{"formula": "BiIn8Ga16Al7O48", "sg": "C2", "xc": "r2SCAN", "minimum directional electron effective mass [mₑ]": 0.37, "electron effective mass in the heaviest direction [mₑ]": 0.40, "CB to CB+1 separation ΔE at the CBM k-point [eV]": 2.18, "minimum CB to CB+1 separation ΔE_min around the CBM [eV]": 1.85, "energy of the lowest opposite-spin conduction state above the conduction band minimum [eV]": 0.00, "m_h* along the lightest direction [mₑ]": 3.78}
{"formula": "YAg3Te3", "sg": "R-3", "xc": "r2SCAN+rVV10", "minimum directional electron effective mass [mₑ]": 0.19, "electron effective mass in the heaviest direction [mₑ]": 0.70, "CB to CB+1 separation ΔE at the CBM k-point [eV]": 0.64, "minimum CB to CB+1 separation ΔE_min around the CBM [eV]": 0.42, "energy of the lowest opposite-spin conduction state above the conduction band minimum [eV]": 0.00, "m_h* along the lightest direction [mₑ]": 0.36}